bare Ru(0001) versus methylated amorphous SiO2 (SiOCH model) with 2.8 Si-CH3 per nm² and 1.4 OH per nm², initial uptake of (ethylcyclopentadienyl)(pyrrolyl)ruthenium after the inhibitor acetylacetone (enol) (100 Pa; a full layer wherever it stays), 10 Pa precursor partial pressure by transition-state theory on r²SCAN+rVV10 (no better than guessing on published processes) (remark: this method missed its lab check on sticking probabilities; first steps on ideal surfaces, not a film's selectivity; one patch of a glass that a learned potential made; the limits are for a further step that takes 1 s or no time; the slab may have a lower form; this approach missed its lab check on selectivity; uptake on Ru(0001) is rough) => lower limit of log10 of the uptake rate on Ru(0001) over that on SiOCH (150 °C) -4.6, lower limit of log10 of the uptake rate on Ru(0001) over that on SiOCH (250 °C) -4.7, lower limit of log10 of the uptake rate on Ru(0001) over that on SiOCH (350 °C) -4.6, upper limit of log10 of the uptake rate on Ru(0001) over that on SiOCH (150 °C) -2.5, upper limit of log10 of the uptake rate on Ru(0001) over that on SiOCH (250 °C) -2.9, upper limit of log10 of the uptake rate on Ru(0001) over that on SiOCH (350 °C) -3.1